Sc₄Ir₃Al₁₆ in No. 123
functional: r²SCAN
DOS at EF with SOC: 0.21 per eV per atom
E_coh (SOC): 4.69 eV per atom